Formula, Symmetry, Theory, Remark, Formation energy [eV atom⁻¹]
MgLi2SiS4, Aem2, PBEsol, -, -1.02
MgGa2HfO6, R3, rSCAN, doubtful: it includes the strain energy of another functional's geometry, -2.80
BaGaP2O8, C2/m, r2SCAN, -, -2.51
Ti2FePt9, P4/mmm, r2SCAN, not the ground state, -0.73
Sn3STe2, Cm, HSE06, -, -0.29
Ti3TaSn2, P-3m1, PET-OMAD-S (machine-learned potential), -, -0.36
MoCoGe, Pnma, OFR2, doubtful: it includes the strain energy of another functional's geometry, -0.14
MgBAsO5, P3121, MACE-MPA-0 (machine-learned potential), -, -2.06
Rb3RhClF5, Cm, vdW-DF-cx, -, -2.41
Ta3Cd2, I4/mmm, r2SCAN, -, 0.18
AuZnGa2, Cmcm, LDA, doubtful: it includes the strain energy of another functional's geometry, -0.12
MnCoPt6, P4mm, PBEsol, -, -0.17